DFT (LDA) gives Ni2Pt2Si3Ti (No. 3) (remark: doubtful: it includes the strain energy of another functional's geometry) a mixing enthalpy with respect to Cmm2 Ni4TiSi3 and Cmm2 Pt4TiSi3 of 17.28 meV atom⁻¹. DFT-r2SCAN gives NiPt3Si3Ti (No. 35) (remark: doubtful: the cell and its end members may not have kept one structure) a mixing enthalpy with respect to Cmm2 Ni4TiSi3 and Cmm2 Pt4TiSi3 of 14.30 meV atom⁻¹.